First-principles data

Cr2Si2O7 [C2/m] was studied in PBEsol+DMFT (remark: not the ground state), where its maximum long-time d-shell magnetic moment in the paramagnetic phase equals 2.953 Bohr magnetons and its largest unscreened (instantaneous) d-shell local moment equals 3.076 Bohr magnetons. Within DFT-HSE06, the (001) surface of NaIn2I3 [Immm] (7.2 Å film) is found to have a mean nearest-neighbor separation of 3.294 Å, a film thickness (nucleus to nucleus) of 4.765 Å and a shortest interatomic contact of 3.219 Å. Within DFT-HSE06, the (11-20) surface plane of CaIn2Ge2 [P-3m1] (t_film = 4.4 Å) is found to have a calculated direct band gap of 0.740 eV. W2Si [P-31m] was studied in DFT-r2SCAN, where its a-axis length equals 5.840 Å, its c-axis length equals 5.392 Å, its mass per unit volume equals 12.38 g/cc, its mean nearest-neighbor separation equals 2.437 Å and its average distance from W to its 4 nearest neighbors equals 2.460 Å. Within DFT-HSE06, a neutral vacancy on the C sublattice (V_C) (site 1 of 2) in Ti6TaSiC4 [P-6m2] (simulation box of 48 atoms) is found to have an electronic density of states near the Fermi level (within about 0.4 eV) of 0.387 states/eV per atom. Within DFT (LDA), Ti3ZrO [Pm-3m] is found to have an electronic density of states near the Fermi level (within about 0.4 eV) of 0.976 states/eV per atom. Within r2SCAN+rVV10, a Bi substitutional on Si (Bi_Si) in SiN2 [Pa-3] (1 in every 16 substituted) is found to have a M_tot per cell of 1 Bohr magnetons and a maximum spin magnetic moment on a single atom of 0.149 Bohr magnetons. CoRh3Sb8 [P1] was studied in PET-OMat-S (machine-learned potential), where its bulk elastic modulus equals 102 GPa. Within DFT-PBEsol, a neutral vacancy on the C sublattice (V_C) in Sr2Lu2CP2 [P-6m2] ((0001) biaxial strain ε = -0.75% (indexed on the ordered crystal's axes), 28 atoms per cell) is found to have an average outward breathing displacement of the defect's nearest neighbours of 0.110 Å and a displacement d_max of the most displaced host atom of 0.121 Å. Ti3RhCo8 [P2/m] was studied in DFT-r2SCAN (remark: doubtful: two programs disagree under PBEsol), where its electronic density of states near the Fermi level (within about 0.4 eV) equals 0.706 states/eV per atom and its electron spin polarization in an energy window around E_F equals -86.27 %. Within DFT-HSE06, Zn2Sn2P3Sb [C2] is found to have an E_form of -0.20 eV atom⁻¹. A neutral Au interstitial in Y2Au2Sn [P42/mnm] (40-atom cell) was studied in v2-sregTM, where its electronic density of states near the Fermi level (within about 0.4 eV) equals 0.462 states/eV per atom.